Computed values

Formula  Space group  System  Method  Remark  Electron-phonon interaction constant lambda  Electron mean free path at room temperature [nm]
Y2ScZrP4  P2/m, monoclinic  -  r2SCAN meta-GGA  -  0.215  14.15
Co2HfSi2  I4/mmm, tetragonal  (100) biaxial strain, ε∥ = +3%, ε⊥ = 0  r2SCAN meta-GGA  -  0.253  8.938
ScNi4Ga  F-43m, cubic  -  r2SCAN meta-GGA  -  0.460  2.872
RhCu3  Cmmm, orthorhombic  -  r2SCAN meta-GGA  -  0.291  10.09
WMoN  Imma, orthorhombic  -  GGA-PBEsol  -  0.840  2.958
CsCl-type YAl  -  -  r2SCAN meta-GGA  -  0.251  10.69
Mg2Ir2Al  Immm  -  r2SCAN meta-GGA  -  0.214  14.71
ZnCuAl  Ama2, orthorhombic  -  r2SCAN meta-GGA  -  0.188  21.57
SrRh2B2  Fddd  -  r2SCAN meta-GGA  -  0.203  11.68
NbTi3Si2Ge2  Pm, monoclinic  -  r2SCAN meta-GGA  -  0.363  5.352
CoPd3Si8  Cmmm, orthorhombic  -  r2SCAN meta-GGA  -  0.381  10.43
Ir2ZnGe  Fm-3m  on the lattice of Ni2ZnGe  GGA-PBEsol  -  0.365  31.54
Ta2ZrMoP4  Pmm2, orthorhombic  constrained to the Ta2NbMoP4 lattice  GGA-PBEsol  doubtful  0.098  18.94
LaAu2Pt3  Cmmm, orthorhombic  -  r2SCAN meta-GGA  -  0.502  5.982
HfCoCuAl  Pmm2, orthorhombic  -  GGA-PBEsol  doubtful  0.525  4.071
Zr3VN4  Pmm2, orthorhombic  constrained to the Zr3TiN4 lattice  GGA-PBEsol  -  0.671  2.884
TiZrGe  Pmm2, orthorhombic  -  r2SCAN meta-GGA  -  0.564  3.196
La3Ge  Pm-3m, cubic  constrained to the La3Sn lattice  GGA-PBEsol  doubtful  1.873  1.057
La2PtZn  Amm2, orthorhombic  -  r2SCAN meta-GGA  -  0.635  3.110
Mg2RuZn  Imm2, orthorhombic  -  r2SCAN meta-GGA  -  0.375  7.043
TiNbCu4Al2  Pmm2, orthorhombic  -  r2SCAN meta-GGA  -  0.367  3.583
fluorite-type LuH2  Fm-3m  -  r2SCAN meta-GGA  -  0.333  9.991
LaZnCu4  F-43m, cubic  constrained to the LaAuCu4 lattice  GGA-PBEsol  -  0.482  4.118
SrPt4Ag  F-43m  -  r2SCAN meta-GGA  -  0.377  6.798